DFT results

With r2SCAN+rVV10, we obtain for B2 LaAs an ωp of 2.31 eV, an RMS Fermi velocity of 4.46 ×10⁵ m/s and a λ × ρ0 of 42.8 ×10⁻¹⁶ Ω m².
With r2SCAN, we obtain for Y3In5 (Cmmm) an ωp of 3.81 eV, an RMS Fermi velocity of 5.70 ×10⁵ m/s, a λ × ρ0 of 21.4 ×10⁻¹⁶ Ω m², a minimum plasma frequency of 3.72 eV, an ωp,max of 3.94 eV and a ρλ along the most favorable axis of 18.7 ×10⁻¹⁶ Ω m².
With r2SCAN, we obtain for Pd4Au3Sb2 (C2/m) an ωp of 5.68 eV, an RMS Fermi velocity of 8.55 ×10⁵ m/s, a λ × ρ0 of 13.3 ×10⁻¹⁶ Ω m², a minimum plasma frequency of 3.79 eV, an ωp,max of 6.43 eV and a ρλ along the most favorable axis of 10.5 ×10⁻¹⁶ Ω m².
With r2SCAN, we obtain for Ag6GaSb (P4/mmm) an ωp of 6.29 eV, an RMS Fermi velocity of 9.78 ×10⁵ m/s, a λ × ρ0 of 12.9 ×10⁻¹⁶ Ω m², a minimum plasma frequency of 5.18 eV, an ωp,max of 6.77 eV and a ρλ along the most favorable axis of 11.3 ×10⁻¹⁶ Ω m².
Calculations on SrMg2MnN4 (Pmn2_1) with r2SCAN yield an ωp of 0.26 eV, an RMS Fermi velocity of 0.76 ×10⁵ m/s, a λ × ρ0 of 616 ×10⁻¹⁶ Ω m², a minimum plasma frequency of 0.23 eV, an ωp,max of 0.29 eV and a ρλ along the most favorable axis of 557 ×10⁻¹⁶ Ω m².
Calculations on Mn3Pd2Pt3 (Cmmm) with r2SCAN yield an ωp of 4.28 eV, an RMS Fermi velocity of 4.53 ×10⁵ m/s, a λ × ρ0 of 14.0 ×10⁻¹⁶ Ω m², a minimum plasma frequency of 4.13 eV, an ωp,max of 4.37 eV and a ρλ along the most favorable axis of 13.0 ×10⁻¹⁶ Ω m².
With r2SCAN+rVV10, we obtain for Sn2SbSe6 (C2/m) an ωp of 2.08 eV, an RMS Fermi velocity of 4.75 ×10⁵ m/s, a λ × ρ0 of 55.3 ×10⁻¹⁶ Ω m², a minimum plasma frequency of 1.06 eV, an ωp,max of 2.73 eV and a ρλ along the most favorable axis of 31.1 ×10⁻¹⁶ Ω m².
With r2SCAN, we obtain for WGa12Al6 (R-3) an ωp of 4.76 eV, an RMS Fermi velocity of 6.95 ×10⁵ m/s, a λ × ρ0 of 16.0 ×10⁻¹⁶ Ω m², a minimum plasma frequency of 4.61 eV, an ωp,max of 4.83 eV and a ρλ along the most favorable axis of 15.5 ×10⁻¹⁶ Ω m².